## Au3 Mn2 Pd1 (#65), neutral Au on the Pd site (Au_Pd), 36-atom simulation cell, with respect to the elemental phases
PET-OMat-S (machine-learned potential) results
E_form: 0.53 eV

## At1 F1 Ra1 (#129)
HSE results
unit-cell edge length a: 4.821 angstrom
unit-cell parameter c: 8.610 angstrom

## Al9 As2 Ga6 P10 Sb3 (#5), middle pair
HSE results
theoretical largest eigenvalue gap in the neighborhood of the Fermi level: 1.464 eV
theoretical E_LUMO − E_HOMO: 1.464 eV

## Ir1 Ti3 (#71), (010)-oriented surface, film 4.4 angstroms in thickness
HSE03 results
electron work function: 4.33 eV

## Fe4 Ni1 Pd4 (#139)
r²SCAN results
V/N: 13.4 Å3/atom

## PtNb2Te6 (C2/m), sheet, 1 layer
BEEF-vdW results
electron work function: 4.84 eV

## Rh2Al3 (P-3m1), (0001) surface, 10.2 Å film
HSE results
electron work function: 4.49 eV

## Co1 Ni4 Pd3 (#139), (100)-oriented surface, film 7.4 angstroms in thickness
r²SCAN results
mean nearest-neighbour (NN) spacing: 2.457 angstrom
film thickness measured between the outermost atomic centers: 5.946 angstrom
minimum distance between any two atoms: 2.377 angstrom

## O2 Sn1 (#62), (001)-oriented surface, film 11.3 angstroms in thickness
r²SCAN+D3(BJ) results
CBM depth below vacuum: 6.40 eV
experiment: O2 Sn1 (P42/mnm): electron affinity 4.9 eV

## Ba2AuCu (R3m), (11-20) surface, 9.1 Å film
r²SCAN results
electronic density of states near the Fermi level (within about 0.2 eV): 0.614 states/eV per atom

## Cd2 Hg1 Mg3 S6 (#8), neutral Cd vacancy (V_Cd) (site 2 of 2), 36-atom simulation cell, with respect to the elemental phases
r²SCAN results
E_form: 4.72 eV

## Ir1 La1 Y1 Zn1 (#216), Ba at the La position (Ba_La), substitution level 1/8
HSE12s results
electronic density of states near the Fermi level (within about 0.4 eV): 0.469 states/eV per atom

## corundum-type Ti2O3 (R-3c)
optB86b-vdW+U results
electronic density of states near the Fermi level (within about 0.4 eV): 0.401 states/eV per atom

## cubic perovskite SrFeO3 (#221), P at the O position (P_O), substitution level 1/24
r²SCAN-L results
electronic density of states near the Fermi level (within about 0.4 eV): 0.302 states/eV per atom
net spin magnetic moment per cell: 29.21 Bohr magnetons
maximum spin magnetic moment on a single atom: 3.595 Bohr magnetons

## Ba2Au6AgZn (C2/m), (010) surface, 10.3 Å film
r²SCAN results
electronic density of states near the Fermi level (within about 0.2 eV): 0.402 states/eV per atom

## Ba4 O6 Rh1 (#139), neutral O vacancy (V_O) (next to 1 Rh), periodic cell with 33 atoms
r²SCAN results
electronic density of states near the Fermi level (within about 0.4 eV): 0.242 states/eV per atom

## P2 Pb1 Se6 Sn2 (#147)
PET-OMAD-S (machine-learned potential) results
Hill-averaged shear modulus GH: 11.29 GPa
aggregate Young's modulus Y (VRH): 30.76 GPa
elastic tensor component C11: 51.04 GPa
elastic tensor component C12: 35.07 GPa
elastic tensor component C13: 25.69 GPa
elastic tensor component C33: 59.55 GPa

## Y3CuAl3Si2 (P-62m)
PET-OMAD-S (machine-learned potential) results
remark: without LO-TO splitting
ω_max(Γ): 310 1/cm

## stannite Cu2HgSnSe4 (#121), Mg at the Sn position (Mg_Sn), substitution level 1/4
HSE results
theoretical largest eigenvalue gap in the neighborhood of the Fermi level: 0.424 eV
theoretical E_LUMO − E_HOMO: 0.000 eV
experiment: undoped Cu2HgSnSe4 (stannite, I-42m): band gap 0.17 eV (300 K, direct)

## Cd1 I6 Sn2 (#12), two-dimensional (2D) nanosheet, number of layers: 1
r²SCAN+D3(BJ) results
formation energy from the elements: -0.77 eV per atom

## YLu2ScO6 (R3), neutral Lu vacancy (site 1 of 2), 30-atom cell, from the pure elements
GGA-PBEsol results
E_form: 13.30 eV

## PtPdNi2Si2Ge2 (Pm)
LAK results
electronic density of states near the Fermi level (within about 0.4 eV): 0.306 states/eV per atom

## TiTaW4 (Cmmm), V substituting for Ti, 1 in 6
GGA-PBEsol results
electronic density of states near the Fermi level (within about 0.4 eV): 0.668 states/eV per atom

## Mo1 V1 (#227), (110)-oriented surface, film 12.9 angstroms in thickness
r²SCAN+D3(BJ)-ATM results
surface energy per unit area: 3.20 J/m²